First-principles data

| compound | case | theory | remark | result |
|---|---|---|---|---|
| Cl/Si(100)-(2×1) with Cl-Si-Si-Cl dimers | etch step (*Si)2(*SiCl)SnCl → the surface without it + SnCl2(g) (SnCl2 leaving, with its neighbour's Cl; Sn in place of the reacting Si atom), A_cell = 1.18 nm² | rev-vdW-DF2//r2SCAN+rVV10 | r2SCAN+rVV10 missed its lab check on desorption; for the first to leave a perfect terrace; other bonds change too | reaction energy (to the separated products) 3.85 eV; desorption energy of the gaseous product 0.64 eV |
| amorphous ternary oxide containing gallium and zinc in a mole ratio of 1 to 1 | O atom (neighbours Ga at 1.85 Å (which has 4 O), Ga at 1.88 Å (5 O), Zn at 1.95 Å (4 O)), quenched structure 1, no defects, broadening of 1 eV, energy axis shifted so the ZnO peak matches experiment | r2SCAN with a full core hole | not checked against measurements; a learned potential made the glass | peak cross-section of the O K-edge absorption (1st of 3 peaks) 1.04 Mb; peak cross-section of the O K-edge absorption (2nd of 3 peaks) 1.29 Mb; peak cross-section of the O K-edge absorption (3rd of 3 peaks) 0.74 Mb |